{"formula": "adsorbate-free Cu(111) against model SiOCH (methylated a-SiO2, 2.8 Si-bound CH3 and 1.4 OH per square nanometre)", "case": "initial uptake of bis(ethylcyclopentadienyl)ruthenium after the inhibitor butanethiol (100 Pa; a full layer wherever it stays), p_precursor = 10 Pa", "xc": "transition-state theory on r2SCAN+rVV10 (no better than guessing on published processes)", "remark": "this method missed its lab check on sticking probabilities; first steps on ideal surfaces, not a film's selectivity; one patch of a glass that a learned potential made; the slab may have a lower form; this approach missed its lab check on selectivity; uptake on Cu(111) is rough; uptake on SiOCH may be too high", "orders of magnitude by which uptake on Cu(111) is faster than on SiOCH at 250 °C": -14.1}